DFT results

trivalent Si center back-bonded to two Si atoms and one O atom near the Si(001)/HfO2 interface, 0.4 Å into the Si from interface 1, the upper (001) face of Si against HfO2, total charge -1, reaction: Si-H → H in one of that atom's back bonds; HSE06 (remark: one path at one site in one model; a carrier stays in the bands, so the reacting atoms have another charge; this method missed its lab check); barrier for the forward reaction 1.96 eV; reverse reaction barrier 0.07 eV; reaction energy 1.88 eV
regular O atom near the interface of SiO2 on the polar faces of 4H-SiC, 0.9 Å into the amorphous SiO2 from interface 1, the Si face, (0001), of 4H-SiC against SiO2, total charge +1, reaction: H in a bond of the channel → H on the interface's O; r²SCAN (remark: one path at one site in one model; the reactants have a lower arrangement; not checked against measurements); barrier for the forward reaction 0.48 eV; reaction energy -0.63 eV